First-principles data

Task: estimate the r²SCAN result for an In atom (bonded to 5 O and 1 H; to 6 O without the defect; 2.01 Å from the defect) at an O vacancy holding one H (charge +1; as H on metal; the missing O was bonded to 3 In and 1 Zn; nearest metals In at 1.8 Å, In at 2.0 Å, Zn at 2.2 Å, In at 2.4 Å and In at 3.4 Å) in amorphous In-Zn oxide (In:Zn = 5:1) (remark: not checked against measurements; a learned potential made the glass; includes a lasting rearrangement of the glass; without the cell's charged background, about 0.2 eV higher per unit of positive charge; with the core hole its sign may differ).
Answer: initial-state contribution to the In 1s binding energy shift from the average over In atoms in the defect-free film 0.25 eV and In 1s binding energy shift without final-state effects, relative to the same atom in the absence of the defect 0.20 eV

Q: What does r²SCAN give for an In atom (bonded to 6 O; to 7 O without the defect; 2.62 Å from the defect) at interstitial H (charge -1; as a hydroxyl; nearest metals Ga at 2.3 Å, Ga at 2.6 Å, In at 2.6 Å, Ga at 2.6 Å and In at 2.7 Å) in amorphous In-Ga oxide (In:Ga = 1:1) (remark: not checked against measurements; a learned potential made the glass; metals trap two of the electrons, and in HSE06 such forms are almost never as stable as charge +1; includes a lasting rearrangement of the glass; without the cell's charged background, about 0.2 eV higher per unit of positive charge; with the core hole its sign may differ)?
A: The initial-state contribution to the In 1s binding energy shift from the average over In atoms in the defect-free film is 0.27 eV and the In 1s binding energy shift without final-state effects, relative to the same atom in the absence of the defect is 0.48 eV.

Q: What does r²SCAN give for an In atom (bonded to 5 O; 3.75 Å from the defect) at an O vacancy with one H 4.6 Å away (charge +1; as H on metal; the missing O was bonded to 1 In and 3 Zn; the metals nearest to the vacant site are Zn at 1.9 Å, Zn at 2.3 Å, In at 2.6 Å, Zn at 2.9 Å and Ga at 3.2 Å) in amorphous InGaZnO4 cooled from the melt at 270 K/ps (remark: not checked against measurements; a learned potential made the glass; includes a lasting rearrangement of the glass; without the cell's charged background, about 0.2 eV higher per unit of positive charge; with the core hole its sign may differ)?
A: The initial-state contribution to the In 1s binding energy shift from the average over In atoms in the defect-free film is 0.15 eV and the In 1s binding energy shift without final-state effects, relative to the same atom in the absence of the defect is -0.42 eV.

Task: estimate the r²SCAN result for an In atom (bonded to 5 O and 1 H; to 5 O without the defect; 2.19 Å from the defect) at an O vacancy with one H 2.3 Å away (charge -1; as H on metal; the missing O was bonded to 3 In; the metals nearest to the vacant site are In at 1.3 Å, In at 2.0 Å, In at 2.5 Å, In at 3.7 Å and In at 3.8 Å) in amorphous In-Ga oxide (In:Ga = 3:1) (remark: not checked against measurements; a learned potential made the glass; the structure isn't a minimum in HSE06; it may ionize in a larger cell; metals trap two of the electrons, and in HSE06 such forms are almost never as stable as charge +1; without the cell's charged background, about 0.2 eV higher per unit of positive charge; with the core hole its sign may differ).
Answer: initial-state contribution to the In 1s binding energy shift from the average over In atoms in the defect-free film -0.10 eV and In 1s binding energy shift without final-state effects, relative to the same atom in the absence of the defect -0.08 eV

Q: What does r²SCAN give for an In atom (bonded to 5 O; 3.97 Å from the defect) at interstitial H (charge +1; as a hydroxyl; nearest metals Ga at 2.6 Å, Ga at 2.6 Å, Ga at 2.7 Å, Ga at 3.1 Å and In at 3.3 Å) in non-crystalline In-Ga oxide of metal composition In:Ga = 1:2 (remark: not checked against measurements; a learned potential made the glass; includes a lasting rearrangement of the glass; without the cell's charged background, about 0.2 eV higher per unit of positive charge; with the core hole its sign may differ)?
A: The initial-state contribution to the In 1s binding energy shift from the average over In atoms in the defect-free film is 0.27 eV and the In 1s binding energy shift without final-state effects, relative to the same atom in the absence of the defect is 0.13 eV.

Task: estimate the r²SCAN result for an In atom (bonded to 6 O; 3.50 Å from the defect) at an O vacancy with one H 2.0 Å away (charge -1; as H on metal; the missing O was bonded to 1 In and 2 Ga; the metals nearest to the vacant site are In at 1.5 Å, Ga at 2.0 Å, Ga at 2.6 Å, Zn at 3.3 Å and Ga at 3.4 Å) in amorphous In-Ga-Zn oxide (In:Ga:Zn = 2:3:1) (remark: not checked against measurements; a learned potential made the glass; it may ionize in a larger cell; metals trap two of the electrons, and in HSE06 such forms are almost never as stable as charge +1; without the cell's charged background, about 0.2 eV higher per unit of positive charge; with the core hole its sign may differ).
Answer: initial-state contribution to the In 1s binding energy shift from the average over In atoms in the defect-free film 0.04 eV and In 1s binding energy shift without final-state effects, relative to the same atom in the absence of the defect 0.10 eV

Task: estimate the r²SCAN result for an In atom (bonded to 6 O; 3.97 Å from the defect) at an O vacancy holding one H (charge +1; as H on metal; the missing O was bonded to 2 In and 1 Ga; nearest metals Ga at 1.7 Å, In at 2.4 Å, In at 2.6 Å, In at 3.3 Å and In at 3.6 Å) in amorphous phase of In-Ga-Zn-O with 4:1:1 cation stoichiometry (remark: not checked against measurements; a learned potential made the glass; without the cell's charged background, about 0.2 eV higher per unit of positive charge; with the core hole its sign may differ).
Answer: initial-state contribution to the In 1s binding energy shift from the average over In atoms in the defect-free film 0.26 eV and In 1s binding energy shift without final-state effects, relative to the same atom in the absence of the defect 0.08 eV

Task: estimate the r²SCAN result for an In atom (bonded to 6 O; 3.17 Å from the defect) at interstitial H (charge -1; as a hydroxyl; nearest metals In at 2.6 Å, In at 2.7 Å, In at 2.9 Å, In at 3.2 Å and In at 3.2 Å) in In2O3 (amorphous) (remark: not checked against measurements; a learned potential made the glass; metals trap two of the electrons, and in HSE06 such forms are almost never as stable as charge +1; includes a lasting rearrangement of the glass; without the cell's charged background, about 0.2 eV higher per unit of positive charge; with the core hole its sign may differ).
Answer: initial-state contribution to the In 1s binding energy shift from the average over In atoms in the defect-free film -0.28 eV and In 1s binding energy shift without final-state effects, relative to the same atom in the absence of the defect 0.21 eV

Q: What does r²SCAN give for an In atom (bonded to 5 O; 3.98 Å from the defect) at an O vacancy holding one H (charge +1; as H on metal; the missing O was bonded to 2 In and 2 Zn; nearest metals Zn at 1.9 Å, In at 2.0 Å, Zn at 2.3 Å, In at 2.4 Å and Zn at 3.3 Å) in non-crystalline In-Zn oxide of metal composition In:Zn = 1:2 (remark: not checked against measurements; a learned potential made the glass; without the cell's charged background, about 0.2 eV higher per unit of positive charge; with the core hole its sign may differ)?
A: The initial-state contribution to the In 1s binding energy shift from the average over In atoms in the defect-free film is -0.13 eV and the In 1s binding energy shift without final-state effects, relative to the same atom in the absence of the defect is 0.10 eV.

Task: estimate the r²SCAN result for an In atom (bonded to 5 O; to 6 O without the defect; 2.86 Å from the defect) at an O vacancy (charge 0; the missing O was bonded to 3 In and 1 Ga; nearest metals Ga at 1.7 Å, In at 1.9 Å, In at 2.4 Å, In at 2.9 Å and In at 3.5 Å) in amorphous phase of In-Ga-Zn-O with 10:1:1 cation stoichiometry (remark: not checked against measurements; a learned potential made the glass; with the core hole its sign may differ).
Answer: initial-state contribution to the In 1s binding energy shift from the average over In atoms in the defect-free film 0.13 eV and In 1s binding energy shift without final-state effects, relative to the same atom in the absence of the defect 0.21 eV

Task: estimate the r²SCAN result for an In atom (with a share of the trapped electrons; neighbours O at 2.15, 2.17, 2.23 and 2.23 Å; nearest metal In at 2.78 Å; 4.21 Å from the defect) at interstitial H (charge -1; as a hydroxyl; nearest metals Ga at 2.3 Å, Zn at 2.5 Å, In at 2.6 Å, In at 2.8 Å and Zn at 2.8 Å) in amorphous phase of In-Ga-Zn-O with 3:1:2 cation stoichiometry (remark: not checked against measurements; a learned potential made the glass; it may ionize in a larger cell; metals trap two of the electrons, and in HSE06 such forms are almost never as stable as charge +1; without the cell's charged background, about 0.2 eV higher per unit of positive charge; with the core hole its sign may differ).
Answer: initial-state contribution to the In 1s binding energy shift from the average over In atoms in the defect-free film 0.10 eV and In 1s binding energy shift without final-state effects, relative to the same atom in the absence of the defect -0.15 eV

Task: estimate the r²SCAN result for an In atom (bonded to 5 O and 1 H; to 5 O without the defect; 2.01 Å from the defect) at an O vacancy holding one H (charge +1; as H on metal; the missing O was bonded to 2 In, 1 Ga and 1 Zn; nearest metals In at 2.0 Å, In at 2.1 Å, Ga at 2.7 Å, Zn at 2.9 Å and Zn at 3.0 Å) in amorphous phase of In-Ga-Zn-O with 3:2:1 cation stoichiometry (remark: not checked against measurements; a learned potential made the glass; without the cell's charged background, about 0.2 eV higher per unit of positive charge; with the core hole its sign may differ).
Answer: initial-state contribution to the In 1s binding energy shift from the average over In atoms in the defect-free film 0.19 eV and In 1s binding energy shift without final-state effects, relative to the same atom in the absence of the defect 0.03 eV

Task: estimate the r²SCAN result for an In atom (bonded to 5 O; 3.10 Å from the defect) at interstitial H (charge -1; as H on metal; nearest metals Ga at 1.7 Å, Zn at 2.2 Å, In at 2.2 Å, Zn at 2.8 Å and In at 3.1 Å) in amorphous phase of In-Ga-Zn-O with 1:1:2 cation stoichiometry (remark: not checked against measurements; a learned potential made the glass; usually not the lowest form at this charge; without the cell's charged background, about 0.2 eV higher per unit of positive charge; with the core hole its sign may differ).
Answer: initial-state contribution to the In 1s binding energy shift from the average over In atoms in the defect-free film -0.06 eV and In 1s binding energy shift without final-state effects, relative to the same atom in the absence of the defect 0.07 eV

Q: What does r²SCAN give for an In atom (bonded to 5 O; 2.98 Å from the defect) at interstitial H (charge -1; as a hydroxyl; nearest metals In at 2.4 Å, In at 2.7 Å, In at 2.7 Å, In at 3.0 Å and Ga at 3.2 Å) in amorphous phase of In-Ga-Zn-O with 3:1:1 cation stoichiometry (remark: not checked against measurements; a learned potential made the glass; the structure isn't a minimum in HSE06; it may ionize in a larger cell; metals trap two of the electrons, and in HSE06 such forms are almost never as stable as charge +1; without the cell's charged background, about 0.2 eV higher per unit of positive charge; with the core hole its sign may differ)?
A: The initial-state contribution to the In 1s binding energy shift from the average over In atoms in the defect-free film is -0.09 eV and the In 1s binding energy shift without final-state effects, relative to the same atom in the absence of the defect is 0.11 eV.

Q: What does r²SCAN give for an In atom (neighbours O at 2.05, 2.22, 2.22, 2.23 and 2.60 Å; H at 1.88 Å; nearest metal In at 3.18 Å; 1.88 Å from the defect) at an O vacancy holding one H (charge +1; as H on metal; the missing O was bonded to 3 In and 1 Zn; nearest metals In at 2.1 Å, In at 2.2 Å, In at 2.5 Å, Zn at 2.7 Å and In at 3.6 Å) in amorphous In-Zn oxide (In:Zn = 2:1) (remark: not checked against measurements; a learned potential made the glass; includes a lasting rearrangement of the glass; without the cell's charged background, about 0.2 eV higher per unit of positive charge; with the core hole its sign may differ)?
A: The initial-state contribution to the In 1s binding energy shift from the average over In atoms in the defect-free film is 0.37 eV and the In 1s binding energy shift without final-state effects, relative to the same atom in the absence of the defect is 0.28 eV.

Task: estimate the r²SCAN result for an In atom (bonded to 6 O; 3.59 Å from the defect) at an O vacancy (charge 0; the missing O was bonded to 4 Zn; nearest metals Zn at 1.6 Å, Zn at 1.7 Å, Zn at 1.8 Å, Zn at 2.5 Å and In at 3.0 Å) in non-crystalline In-Zn oxide of metal composition In:Zn = 1:5 (remark: not checked against measurements; a learned potential made the glass; it may ionize in a larger cell; with the core hole its sign may differ).
Answer: initial-state contribution to the In 1s binding energy shift from the average over In atoms in the defect-free film -0.25 eV and In 1s binding energy shift without final-state effects, relative to the same atom in the absence of the defect 0.03 eV

Task: estimate the r²SCAN result for an In atom (bonded to 5 O; 2.56 Å from the defect) at interstitial H (charge +1; as a hydroxyl; nearest metals In at 2.5 Å, In at 2.6 Å, In at 2.7 Å, Ga at 2.7 Å and Zn at 3.0 Å) in amorphous phase of In-Ga-Zn-O with 5:1:6 cation stoichiometry (remark: not checked against measurements; a learned potential made the glass; without the cell's charged background, about 0.2 eV higher per unit of positive charge; with the core hole its sign may differ).
Answer: initial-state contribution to the In 1s binding energy shift from the average over In atoms in the defect-free film -0.09 eV and In 1s binding energy shift without final-state effects, relative to the same atom in the absence of the defect 0.27 eV

Task: estimate the r²SCAN result for an In atom (bonded to 6 O; 3.39 Å from the defect) at interstitial H (charge +1; as a hydroxyl; nearest metals Ga at 2.3 Å, In at 2.6 Å, In at 2.8 Å, Ga at 3.1 Å and In at 3.2 Å) in amorphous phase of In-Ga-Zn-O with 2:1:1 cation stoichiometry (remark: not checked against measurements; a learned potential made the glass; includes a lasting rearrangement of the glass; without the cell's charged background, about 0.2 eV higher per unit of positive charge; with the core hole its sign may differ).
Answer: initial-state contribution to the In 1s binding energy shift from the average over In atoms in the defect-free film 0.14 eV and In 1s binding energy shift without final-state effects, relative to the same atom in the absence of the defect 0.11 eV

Q: What does r²SCAN give for an In atom (bonded to 5 O; 2.90 Å from the defect) at an O vacancy (charge +2; the missing O was bonded to 1 In and 2 Ga; nearest metals Ga at 2.6 Å, In at 2.7 Å, In at 2.9 Å, Ga at 2.9 Å and Ga at 3.5 Å) in amorphous In-Ga oxide (In:Ga = 2:1) (remark: not checked against measurements; a learned potential made the glass; includes a lasting rearrangement of the glass; without the cell's charged background, about 0.2 eV higher per unit of positive charge; with the core hole its sign may differ)?
A: The initial-state contribution to the In 1s binding energy shift from the average over In atoms in the defect-free film is 0.28 eV and the In 1s binding energy shift without final-state effects, relative to the same atom in the absence of the defect is -0.16 eV.

Q: What does r²SCAN give for an In atom (bonded to 6 O; 2.93 Å from the defect) at interstitial H (charge -1; as a hydroxyl; nearest metals Zn at 2.7 Å, Ga at 2.7 Å, Ga at 2.9 Å, In at 2.9 Å and Ga at 3.2 Å) in amorphous In-Ga-Zn oxide (In:Ga:Zn = 1:3:2) (remark: not checked against measurements; a learned potential made the glass; metals trap two of the electrons, and in HSE06 such forms are almost never as stable as charge +1; without the cell's charged background, about 0.2 eV higher per unit of positive charge; with the core hole its sign may differ)?
A: The initial-state contribution to the In 1s binding energy shift from the average over In atoms in the defect-free film is 0.08 eV and the In 1s binding energy shift without final-state effects, relative to the same atom in the absence of the defect is -0.06 eV.

Task: estimate the r²SCAN result for an In atom (bonded to 5 O and 1 H; to 6 O without the defect; 2.00 Å from the defect) at an O vacancy with one H 4.6 Å away (charge -1; as H on metal; the missing O was bonded to 3 In and 1 Zn; the metals nearest to the vacant site are In at 1.7 Å, In at 2.3 Å, In at 2.5 Å, In at 2.5 Å and Zn at 3.5 Å) in amorphous In-Zn oxide (In:Zn = 1:1) (remark: not checked against measurements; a learned potential made the glass; it may ionize in a larger cell; metals trap two of the electrons, and in HSE06 such forms are almost never as stable as charge +1; without the cell's charged background, about 0.2 eV higher per unit of positive charge; with the core hole its sign may differ).
Answer: initial-state contribution to the In 1s binding energy shift from the average over In atoms in the defect-free film 0.25 eV and In 1s binding energy shift without final-state effects, relative to the same atom in the absence of the defect 0.21 eV

Task: estimate the r²SCAN result for an In atom (bonded to 5 O; 3.93 Å from the defect) at an O vacancy with one H 2.3 Å away (charge -1; as H on metal; the missing O was bonded to 1 In, 2 Ga and 1 Zn; the metals nearest to the vacant site are Ga at 1.6 Å, In at 1.7 Å, Ga at 2.5 Å, Zn at 2.6 Å and In at 3.7 Å) in amorphous phase of In-Ga-Zn-O with 1:2:1 cation stoichiometry (remark: not checked against measurements; a learned potential made the glass; metals trap two of the electrons, and in HSE06 such forms are almost never as stable as charge +1; without the cell's charged background, about 0.2 eV higher per unit of positive charge; with the core hole its sign may differ).
Answer: initial-state contribution to the In 1s binding energy shift from the average over In atoms in the defect-free film -0.14 eV and In 1s binding energy shift without final-state effects, relative to the same atom in the absence of the defect -0.16 eV

Task: estimate the r²SCAN result for an In atom (bonded to 5 O; 3.93 Å from the defect) at an O vacancy (charge +2; the missing O was bonded to 2 Ga and 1 Zn; nearest metals Ga at 2.3 Å, Zn at 2.4 Å, Ga at 2.6 Å, Ga at 3.5 Å and Ga at 3.6 Å) in amorphous In-Ga-Zn oxide (In:Ga:Zn = 1:4:1) (remark: not checked against measurements; a learned potential made the glass; without the cell's charged background, about 0.2 eV higher per unit of positive charge; with the core hole its sign may differ).
Answer: initial-state contribution to the In 1s binding energy shift from the average over In atoms in the defect-free film 0.24 eV and In 1s binding energy shift without final-state effects, relative to the same atom in the absence of the defect 0.01 eV